Computed values

We ran DFT-LDA on InAlGa2Se6 (Cm) and found that its direction-averaged hole mass m_h (harmonic mean) is 0.800 m_0.
When PtNa2H4 (#139) is calculated with DFT (r2SCAN), the direction-averaged hole mass m_h (harmonic mean) is 2.414 m_0.
We ran DFT (PBEsol) on Hg3Mg2O5 (#44) (remark: doubtful: the gap is so narrow that the bands may be inverted) and found that its direction-averaged hole mass m_h (harmonic mean) is 1.360 m_0.
We ran DFT (r2SCAN) on NbAlSr2O6 (#123) (remark: doubtful) and found that its direction-averaged hole mass m_h (harmonic mean) is 1.265 m_0.
We ran DFT (r2SCAN) on ZrSc2BaO6 (#123) and found that its direction-averaged hole mass m_h (harmonic mean) is 1.014 m_0.
We ran DFT (PBEsol) on Ta2O5 (#65) (+1% biaxial strain in the (100) plane) and found that its direction-averaged hole mass m_h (harmonic mean) is 2.256 m_0.
We ran DFT (PBE) on GaAlLa2O6 (#148) (at 5 GPa) (remark: doubtful) and found that its direction-averaged hole mass m_h (harmonic mean) is 1.652 m_0.
We ran DFT (PBE) on TiHfPb2O6 (#99) and found that its direction-averaged hole mass m_h (harmonic mean) is 0.562 m_0, its Hill shear modulus is 44.04 GPa, its isotropic Young's modulus in the Voigt–Reuss–Hill (VRH) scheme is 115.2 GPa, its elastic stiffness c11 is 242.8 GPa and its elastic stiffness c12 is 74.46 GPa.